Simulation summary

r2SCAN with independent particles and r2SCANh's gap, at long wavelengths predicts that InBe₈Mg₇S₁₆ (P1, triclinic) (gap: own, wavelength: 589, thickness: 500) has a long-wave refractive index by independent particles of 2.23 and a long-wave birefringence by independent particles of 0.104.
r2SCAN+rVV10 with independent particles and HSE06's gap, at long wavelengths gives BiMgCaI (P3̄m1, trigonal) (gap: HSE06, wavelength: 589, thickness: 500) a long-wave refractive index by independent particles of 2.67 and a long-wave birefringence by independent particles of 0.060.
r2SCAN with independent particles and HSE06's gap, at long wavelengths predicts that MgBe₂P₂O₈ (C2/c, monoclinic) (gap: HSE06, wavelength: 589, thickness: 500) has a long-wave refractive index by independent particles of 1.56 and a long-wave birefringence by independent particles of 0.017.
r2SCAN with independent particles and r2SCANh's gap, at long wavelengths gives PdGe₁₁O₂₄ (C2, monoclinic) (gap: own, wavelength: 589, thickness: 500) a long-wave refractive index by independent particles of 2.07 and a long-wave birefringence by independent particles of 0.060.
r2SCAN with independent particles and HSE06's gap, at long wavelengths predicts that Mo₁₆RuMg₇O₅₆ (P1, triclinic) (gap: HSE06, wavelength: 589, thickness: 500) has a long-wave refractive index by independent particles of 1.97 and a long-wave birefringence by independent particles of 0.084.
r2SCAN with independent particles and HSE06's gap, at long wavelengths predicts that wurtzite GaAs (P63mc) (gap: HSE06, wavelength: 589, thickness: 500) has a long-wave refractive index by independent particles of 3.20 and a long-wave birefringence by independent particles of 0.043. Experimentally, GaAs (F-43m) has a refractive index of 3.6 (at 1-2 THz).